{"formula": "amorphous InGaZnO_x (In/Ga/Zn molar ratio 1/1/4)", "case": "Zn atom (bonded to 4 O at 1.89 to 2.19 Å), defect-free, quenched sample 3", "xc": "r²SCAN", "remark": "such values missed their lab check; a learned potential made the glass; the sign means little, as η is near 1", "zinc-67 quadrupolar coupling C_Q [MHz]": -15.9, "ηQ": 0.99}
{"formula": "C5H5 adsorbed on Cu(111)", "case": "1.41 nm² cell", "xc": "rev-vdW-DF2", "work function Φ at 0.7 nm⁻² [eV]": 4.54, "average net Bader charge on each adsorbate at 0.7 nm^-2 [e]": -0.26, "work function Φ at 1.4 nm⁻² [eV]": 4.23, "average net Bader charge on each adsorbate at 1.4 nm^-2 [e]": -0.31, "work function Φ at 2.1 nm⁻² [eV]": 4.02, "average net Bader charge on each adsorbate at 2.1 nm^-2 [e]": -0.34}
{"formula": "single Ti atom on suspended graphene with a hexavacancy (one C6 ring missing) whose 6 rim atoms are each saturated with one H", "xc": "r2SCAN+rVV10", "remark": "not checked against measurements", "through-plane migration barrier across the sheet from the landing site [eV]": 1.04}
{"formula": "free-standing porous graphene (ten atoms of two edge-sharing hexagons removed, all 8 rim atoms singly H-terminated) with one H2O molecule on it", "xc": "r2SCAN+rVV10", "remark": "r2SCAN+rVV10 missed its lab check on the few such cases measured; only a gas that has settled in a well meets a barrier", "transition-state energy ETS for crossing the membrane, relative to the free gas [eV]": -0.089}
{"formula": "surface Si vacancy on Si-terminated TiSi2(021) (C49 structure)", "case": "ideal cut", "xc": "r2SCAN + transition-state theory with r2SCAN vibrations", "remark": "this method missed its lab check on pure metals' adatoms; another, rearranged cut of this plane is lower; this ideal face wouldn't be stable in equilibrium", "log10 D of the defect itself, not weighted by its concentration, in cm²/s at 300 °C along [100]": -11.8, "common logarithm of the surface mass-transport product δD (cm³/s) for diffusion along [100] in stoichiometric material at 100 °C": -30.8, "common logarithm of the surface mass-transport product δD (cm³/s) for diffusion along [100] in stoichiometric material at 300 °C": -23.4, "common logarithm of the surface mass-transport product δD (cm³/s) for diffusion along [100] in stoichiometric material at 400 °C": -21.3}
{"formula": "single layer of SnS-type SnS", "case": "at +2% biaxial strain, in a form with the polar displacement turned along the zigzag axis, on the polar form's lattice", "xc": "r2SCAN+rVV10", "remark": "not checked against measurements", "E_tot w.r.t. the polar form [meV per 4-atom cell]": 151.32}
{"formula": "amorphous InGaZnO_x (In/Ga/Zn molar ratio 1/1/2)", "case": "Zn atom (neighbours O at 1.92, 1.99, 2.06 and 2.11 Å; H at 1.67 Å; nearest metal Zn at 2.82 Å; 1.67 Å from the defect) at interstitial H (charge 0; as H on metal; nearest metals Zn at 1.7 Å, Zn at 1.7 Å, Ga at 2.7 Å, Zn at 3.1 Å and In at 3.2 Å)", "xc": "LAK on r2SCAN geometries", "remark": "a learned potential made the glass; the structure isn't a minimum in HSE06; this form is never the stable one in HSE06", "site-projected s spin magnetisation (PAW sphere) [electrons]": -0.011, "atomic p spin population (PAW sphere) [electrons]": 0.002, "spin-up minus spin-down d occupation in the atom's PAW sphere [electrons]": 0.091}
{"formula": "Gd-doped, O-deficient tetragonal Hf0.5Zr0.5O2 (P42/nmc) with Gd on 12.5% of cation sites and compensating vacancies on 3.12% of O sites", "case": "clamped to the polar phase's (111) plane at +2% biaxial strain, in its own lowest orientation, one quasi-random Hf14Zr14Gd4O62 cell", "xc": "GGA-PBEsol", "remark": "not checked against measurements; the tetragonal cell is distorted, and is tetragonal only on average", "short lattice constant of the pseudocubic cell [Å]": 5.146, "middle pseudocubic lattice parameter [Å]": 5.166, "longest pseudocubic lattice constant [Å]": 5.192}
{"formula": "α-cristobalite SiO2(101) slab with single (Q3) silanols at a coverage of 4.9 nm⁻²", "case": "N atom (bonded to 2 C and Al; accepting an H bond from O; one of 2 alike) of intact adsorbed Al(NMe2)3, coverage 0.61 per nm²", "xc": "PBEsol ΔSCF on r2SCAN+rVV10 geometries", "remark": "not checked against measurements; at best metastable, as a reacted form is lower", "ΔEB(N 1s) relative to N bonded to 2 C and Al in Al(NMe2)3(g) [eV]": 0.12}
{"formula": "wz-GaN with a cation-site Sc concentration of 16.7%", "case": "(0001) film at +1% biaxial strain, one quasi-random Ga40Sc8N48 cell, uniform polarization reversal through the layered hexagonal structure", "xc": "r²SCAN", "remark": "not checked against measurements", "ferroelectric switching energy barrier [meV per formula unit]": 396.3, "energy of the switched state referenced to the as-built state, dopants staying on the same sites [meV per formula unit]": 0.2}
{"formula": "AlCpI2 adsorbed on Al-terminated Al3Ta(110)", "xc": "RPBE//rev-vdW-DF2", "remark": "the same calculation in rev-vdW-DF2 missed its lab check on binding energies", "ΔG of adsorption at 200 °C and a pressure of 10 Pa, harmonic adsorbate model [eV]": 0.26, "ΔG of adsorption at 300 °C and a pressure of 10 Pa, harmonic adsorbate model [eV]": 0.54, "ΔG of adsorption at 400 °C and a pressure of 10 Pa, harmonic adsorbate model [eV]": 0.82}
{"formula": "one Pt atom on defect-free freestanding single-layer InSe", "case": "where it lands", "xc": "r2SCAN+rVV10", "Bader charge on the Pt atom [e]": -0.44, "Hirshfeld atomic spin moment, Pt [μB]": 0.00, "total magnetic moment [μB]": 0, "shortest Pt-Se distance [Å]": 2.41, "shortest Pt-In distance [Å]": 2.51}